Computed values

Crystal, Space group, System, Method, Result
hexagonal ordered Nb0.5Ta0.5N, "P-6m2, No. 187", -, HSEsol, computed band gap Eg 0.00 eV
YScN2, P4/mmm, -, DFT (r2SCAN), ΔEf -2.03 eV/atom
3R-tungsten(IV) sulfide, "R3m, No. 160", +2.4% shear strain between [1-100] and [0001], PBE+D3(BJ), mean nearest-neighbour (NN) spacing 2.406 Å; shortest S–neighbor distance in the first coordination shell 2.405 Å; distance from S to its farthest first-shell neighbor 2.410 Å
rhombohedral lead zirconate titanate 50/50, "R3m, No. 160", -0.8% biaxial strain in the (0001) plane, CHGNet 0.3.0 (machine-learned potential), ΔE vs. the undeformed cell 1.120 meV per atom; average in-plane stress (tensile positive) -1.623 GPa